Simulation summary

| compound | symmetry | system | functional | computed band gap [eV] | lab value |
|---|---|---|---|---|---|
| Al1 As6 Ga6 Sb1 | Cm | at 4 GPa | DFT (PBE) | 0.65 | - |
| F4 K1 Mg1 Na1 | I4mm | - | HSE06@PBE | 8.37 | - |
| CdI2-type HfS2 | - | - | GW (G₀W₀@PBE) | 1.66 | band gap 1.96 eV (n-type) |
| Ge2 Mg1 O6 Zn1 | R3 | - | HSE06@PBE | 4.87 | - |